Simulation summary

PBE0@PBE run on MgZnO2 in R-3m finished: calculated energy gap = 4.87 eV; vs measured: Mg0.5Zn0.5O (alloy): band gap 4.5 eV (film)
PBEsol run on WS2 in #194, constrained to the WSe2 lattice finished: calculated energy gap = 0.56 eV; vs measured: unstrained WS2 (P63/mmc): band gap 1.4 eV (bulk, indirect)
r²SCAN run on Si5C3 in Cm, -2.4% biaxial strain in the (001) plane, other dimensions held finished: calculated energy gap = 0.00 eV
PBE+D3(BJ) run on InGa2AlS6 in #146 finished: calculated energy gap = 0.93 eV
r²SCAN run on CdZn2O3 in #8 finished: calculated energy gap = 0.60 eV
HSE06@PBE run on InGaPAs in Pmm2 finished: calculated energy gap = 0.73 eV
r²SCAN run on Al2TaNbS8 in #5, (001) in-plane biaxial strain of +3% finished: calculated energy gap = 1.85 eV
HSEsol run on tetragonal PbTiO3 in #99 finished: calculated energy gap = 3.23 eV